GdNiAs in P63/mmc, using the LaNiAs cell parameters by PBEsol -> lowest ω_opt(Γ) (< 0 if imaginary) 72.11 cm^-1
Ti3VRh2Pt2 in Fmmm by MACE-MPA-0 (machine-learned potential) (remark: not the ground state) -> modulus of rigidity (Hill average) 69.09 GPa, Hill Young's modulus EH 185.2 GPa, maximum zone-centre vibrational frequency of the computational cell 275.5 cm^-1, E_mix (ref. V2RhPt and Ti2RhPt, both P4/mmm) 14.87 meV/atom, Poisson's ratio (Voigt–Reuss–Hill average) 0.340, polycrystalline longitudinal sound velocity 5.106 km s⁻¹
Y3B2 in R-3m by optB88-vdW -> average volume per atom 22.7 Å³ per atom
Cu6SnWSe8 in F-43m by r2SCAN+SOC -> average volume per atom 22.5 Å³ per atom
Ta2TiIr in Fm-3m by PBEsol -> density of states N(E) averaged over approximately EF ± 0.2 eV 0.658 states/eV per atom, mean carrier speed at the Fermi energy 4.097 10⁵ m/s, modulus of rigidity (Hill average) 84.76 GPa, Hill Young's modulus EH 227.2 GPa, elastic stiffness c11 360.3 GPa, elastic stiffness c12 175.6 GPa
CsRbKSb in F-43m by r2SCAN -> average volume per atom 42.5 Å³ per atom
Ti2Ir in I4/mmm by PET-OMat-S (machine-learned potential) -> average volume per atom 15.5 Å³ per atom
TaRu5Si4 in P4/mmm, (110) plane strained biaxially by -1.5% by r2SCAN -> calculated electronic band gap 0.00 eV
Ta2NbIn in P4/mmm by HSE12 -> density of states N(E) averaged over approximately EF ± 0.2 eV 0.368 states/eV per atom
Fe5Pb in P-3m1 by LDA -> net magnetization 2.00 μB per atom
CdMg2S2O in Cm by PBEsol -> ΔEf -1.41 eV per atom
Ba2MgO2I2 in I4/mmm by HSE06 -> calculated direct gap Eg,dir 4.686 eV
Ti2IrB2 in P4/mbm by PBEsol -> average volume per atom 10.9 Å³ per atom
PbCr2O6 in P-31m by PBEsol+U+SOC -> calculated electronic band gap 0.00 eV
AgCd2GaO4 in I-42m by MACE-MPA-0 (machine-learned potential) -> average volume per atom 15.6 Å³ per atom
CaLaAg4 in Imm2 by r2SCAN -> average volume per atom 23.8 Å³ per atom